Computed values

r²SCAN gives the neutral Ga(C) defect (site 1 of 2) in Hf8Ga2C3N3 (P-3m1) (periodic cell with 48 atoms) an average outward breathing displacement of the defect's nearest neighbours of 0.197 Å and a largest host-atom relaxation distance of 0.198 Å.
BEEF-vdW gives ordered Ta1.5Nb0.5NiSi2 (Cm) an average DOS within approximately ±0.4 eV of the Fermi level of 0.317 states/eV per atom and a mixing energy relative to Nb2NiSi2 and Ta2NiSi2 in the Immm structure of -1.454 meV atom⁻¹.
PBEsol predicts that ZrNi3Zn2 (P-3m1) (remark: without LO-TO splitting) has a highest-frequency Γ mode without LO–TO splitting of 259 cm⁻¹.
PBEsol gives a (100)-oriented surface of BaNiGa3 (I4mm) (thickness t = 8.8 Å) a calculated bandgap energy of 0.00 eV.
r²SCAN+D3(BJ) gives the neutral V(Bi) defect (5-fold site) in a sheet of Bi2Te3 (30-site supercell, μ_Bi at the Bi-rich limit) (remark: doubtful: it includes the strain energy of another functional's geometry) a formation energy of 1.93 eV.
r²SCAN+SOC gives the (100) surface of BaZn2InSn (P4/nmm) (9.3 Å film) an electron work function of 3.53 eV.
MACE-MPA-0 (machine-learned potential) gives ordered Cu2HgSnSe0.5S0.5Te3 (Cm) a transverse acoustic velocity vT in polycrystalline form of 1.579 km s⁻¹ and a ΘD (elastic) of 171.1 K.
r²SCAN gives a neutral Al-on-As antisite (site 2 of 3) in GaAl5PAs5 (R3) (24-atom cell, from the pure elements) a formation energy of 3.83 eV.
LDA gives the neutral V(O) defect (4-fold site) in LiO2 (P21/c) (periodic cell with 24 atoms) a calculated largest gap near EF of 3.690 eV and a calculated highest occupied to lowest unoccupied eigenvalue gap of 0.000 eV.
PET-OMat-S (machine-learned potential) gives ordered In0.8Al0.2As0.2Sb0.8 (I-4m2) an average volume per atom of 33.8 Å³/atom.
PBEsol gives Sr2Au4Ge3As (P-4m2) an average DOS within approximately ±0.4 eV of the Fermi level of 0.374 states/eV per atom.
r²SCAN+rVV10 predicts that Co3NiSe2S6 (C2/m) has an average DOS within approximately ±0.4 eV of the Fermi level of 0.531 states/eV per atom and a mixing energy relative to Co3NiSe8 and Co3NiS8 in the C2/m structure of 5.873 meV atom⁻¹.
HISS predicts that a (010)-oriented surface of La3RuSn (P21/m) (thickness t = 7.2 Å) has a calculated bandgap energy of 0.00 eV.
PBEsol gives Co3Tl2O8 (C2/m) a net magnetic moment μ of 0.07 μB/atom.
PET-OMat-S (machine-learned potential) gives the (010) surface of Hf2RuPdBi2 (I-42d) (9.0 Å film) an E_surf of 1.17 J m-2.
PBEsol predicts that the (10-10) surface of W2Fe3P (P63/mmc) (8.2 Å film) has an average DOS within approximately ±0.2 eV of the Fermi level of 1.197 states/eV per atom, a spin polarisation in the vicinity of the Fermi level of -11.78 % and a largest atomic spin magnetic moment of 2.167 μ_B.
r²SCAN+D3(BJ)-ATM gives a (11-20)-oriented surface of MgPt2Zn2Ga2 (R-3m) (thickness t = 10.8 Å) an electron work function of 4.57 eV.
r²SCAN gives a (010)-oriented surface of PtSbSe (Pmn21) (thickness t = 10.3 Å) an average DOS within approximately ±0.2 eV of the Fermi level of 0.676 states/eV per atom.
HISS gives Li3CeSb2 (P-3m1) a calculated bandgap energy of 0.35 eV.
v2-sregTM predicts that the Nb(Ta) defect in TaMoN (P4/nmm) (1/8 substitution) has an average DOS within approximately ±0.4 eV of the Fermi level of 0.278 states/eV per atom.
r²SCAN predicts that ordered Al0.5Ga0.5PTe2Se2 (P1) (remark: doubtful) has a mh* (harmonic average over directions) of 0.532 m₀.
GAM predicts that Ag5AuCu10 (Immm) has a formation enthalpy of 0.08 eV atom⁻¹.
r²SCAN+D3(BJ) predicts that the Ir(Nb) defect in La3NbO7 (Cmcm) (1/4 substitution) (remark: doubtful: it includes the strain energy of another functional's geometry) has a substitution energy of 8.04 eV.
r²SCAN+rVV10 gives the (101) surface of CaSc4Ni5 (P4/mmm) (12.4 Å film) a calculated bandgap energy of 0.00 eV.